Computed values

Formula  Symmetry  Case  Method  Result
Pb2SiC  Pmm2  -2.4% uniaxial deformation along [001]  rev-vdW-DF2  unit cell dimension a 3.180 Å; unit-cell parameter b 3.609 Å; length of lattice vector c 8.091 Å; mass density 8.128 g/cm³; mean nearest-neighbour distance 2.242 Å; minimum distance from Pb to its nearest neighbors 2.423 Å
In2Al2N3P  Pmm2  biaxially strained by +2.25% in the (001) plane  DFT-r2SCAN  unit cell dimension a 3.502 Å; unit-cell parameter b 3.614 Å; length of lattice vector c 9.541 Å; mass density 4.904 g/cm³; mean nearest-neighbour distance 2.063 Å; minimum distance from N to its nearest neighbors 1.946 Å
WCrO4  P-421m  biaxially strained by +1.5% in the (110) plane  DFT-PBEsol  unit cell dimension a 4.711 Å; length of lattice vector c 5.620 Å; mass density 7.986 g/cm³; mean nearest-neighbour distance 1.926 Å; minimum distance from O to its nearest neighbors 1.879 Å; longest O–X distance (X = first-shell neighbor) 2.074 Å
Cd2MnNb2O8  C2/c  -  PBE+U  unit cell dimension a 19.80 Å; unit-cell parameter b 6.340 Å; length of lattice vector c 5.442 Å; β (conventional cell) 91.40 degrees